When a 2D form of 2H-tungsten telluride (1 ML) is calculated with rev-vdW-DF2, the cleavage energy is 0.34 J/m².
When a 2D form of gallium(II) telluride (GaTe) [R3m] (1 ML) is calculated with PBE+D3(BJ), the cleavage energy is 0.32 J/m².
We ran DFT-LDA on a 2D form of γ-gallium(II) selenide [R3m] (4-layer) and found that its cleavage energy is 0.15 J/m².
We ran rev-vdW-DF2 on a 2D form of WSTe [R3m] (3-layer) and found that its cleavage energy is 0.61 J/m².
We ran PBE+D3(BJ) on a 2D form of antimony(III) sulfide (Sb<sub>2</sub>S<sub>3</sub>) [C2/m] (2-layer) and found that its cleavage energy is 0.31 J/m².
We ran MACE-MPA-0+D3(BJ) (machine-learned potential) on a sheet of MoSTe [Cm] (3 layers) and found that its cleavage energy is 0.53 J/m².
When a sheet of InTe [P63/mmc] (1 layer) is calculated with PET-OMat-S+D3(BJ) (machine-learned potential), the cleavage energy is 0.31 J/m².
We ran PET-OMAD-S+D3(BJ) (machine-learned potential) on a sheet of HfSSe [P3m1] (2 layers) and found that its cleavage energy is 0.71 J/m².
When a 2D form of TiVS<sub>4</sub> [P2/m] (1 ML) is calculated with PBE+D3(BJ), the cleavage energy is 0.59 J/m².
When a 2D form of 1T-tantalum(IV) selenide (3-layer) is calculated with optB88-vdW, the cleavage energy is 0.45 J/m².
When a 2D form of I-copper tungsten sulfide [I-42m] (4-layer) is calculated with rev-vdW-DF2, the cleavage energy is 0.32 J/m².
We ran PBE+D3(BJ) on a 2D form of ordered Zr<sub>0.5</sub>Ti<sub>0.5</sub>Se<sub>2</sub> [P2/m] (4-layer) and found that its cleavage energy is 0.55 J/m².
When a 2D form of ordered GaSe<sub>0.5</sub>S<sub>0.5</sub> [P3m1] (3-layer) is calculated with PET-OMAD-S+D3(BJ) (machine-learned potential), the cleavage energy is 0.48 J/m².
We ran DFT-LDA on a 2D form of SnPtS<sub>4</sub> [C2/m] (2-layer) and found that its cleavage energy is 0.25 J/m².
When a 2D form of WMo<sub>2</sub>S<sub>6</sub> [Cm] (1 ML) is calculated with MACE-MPA-0+D3(BJ) (machine-learned potential), the cleavage energy is 0.55 J/m².
We ran r2SCAN+D3(BJ) on a 2D form of HfTiSe<sub>2</sub>Te<sub>2</sub> [Pm] (2-layer) and found that its cleavage energy is 0.38 J/m².
When a 2D form of MoReS<sub>4</sub> [Cm] (1 ML) is calculated with PBE+D3(BJ), the cleavage energy is 0.58 J/m².
When a 2D form of InGa<sub>5</sub>Se<sub>6</sub> [Cm] (1 ML) is calculated with PBE+D3(BJ), the cleavage energy is 0.30 J/m².
When a sheet of In2TeSe [Cm] (2 layers) is calculated with PET-OMat-S+D3(BJ) (machine-learned potential), the cleavage energy is 0.31 J/m².
When a 2D form of chromium(III) oxide chloride (CrOCl) [Pmmn] (1 ML) is calculated with rev-vdW-DF2, the cleavage energy is 0.22 J/m².
We ran SevenNet-l3i5+D3(BJ) (machine-learned potential) on a 2D form of rhombohedral antimony(III) selenide [R-3m] (2-layer) and found that its cleavage energy is 0.45 J/m².
We ran DFT-LDA on a 2D form of ordered Sn<sub>0.5</sub>Ge<sub>0.5</sub>Se [Pmc2<sub>1</sub>] (2-layer) and found that its cleavage energy is 0.47 J/m².
We ran DFT-LDA on a sheet of BN [P-6m2] (4 layers) and found that its cleavage energy is 0.19 J/m².
When a sheet of SnSb2Te4 [R-3m] (2 layers) is calculated with rVV10, the cleavage energy is 0.45 J/m².
When a 2D form of MoSSe [Pnma] (3-layer) is calculated with r2SCAN+D3(BJ)-ATM, the cleavage energy is 0.31 J/m².
We ran PET-OMat-S+D3(BJ) (machine-learned potential) on a sheet of Bi2Sb2STeSe4 [Pm] (2 layers) and found that its cleavage energy is 0.37 J/m².
When a sheet of PbBr2 [Pnma] (2 layers) is calculated with r2SCAN+rVV10, the cleavage energy is 0.16 J/m².
When a 2D form of SnGeSSe<sub>3</sub> [Cm] (1 ML) is calculated with PBE+D3(BJ), the cleavage energy is 0.37 J/m².
When a 2D form of WSSe [C2/m] (1 ML) is calculated with rev-vdW-DF2, the cleavage energy is 0.37 J/m².
When a 2D form of alpha-germanium monoselenide (1 ML) is calculated with DFT-LDA (remark: doubtful), the cleavage energy is 0.41 J/m².
When a 2D form of cadmium(II) chloride (CdCl<sub>2</sub>) [R-3m] (2-layer) is calculated with rev-vdW-DF2, the cleavage energy is 0.20 J/m².
When a 2D form of ordered Mo<sub>0.5</sub>W<sub>0.5</sub>S<sub>2</sub> [C2/m] (2-layer) is calculated with PET-MAD-S 1.6+D3(BJ) (machine-learned potential), the cleavage energy is 0.51 J/m².